Simulation summary

* AlB4N5 (I-4): rev-vdW-DF2 (remark: doubtful: it includes the strain energy of another functional's geometry) heat of formation -1.23 eV atom⁻¹
* CaS2 (C2/c): r2SCAN total (electronic + ionic) dielectric constant 10.9
* Rb2Zn2OSe2 (C2/m), +2% uniaxial strain along [100], other dimensions held: PBEsol (remark: without LO-TO splitting) highest optical phonon frequency at Γ 610 cm^-1
* InScY4Sb6 (Cm): MACE-MPA-0 (machine-learned potential) (remark: without LO-TO splitting) highest optical phonon frequency at Γ 187 cm^-1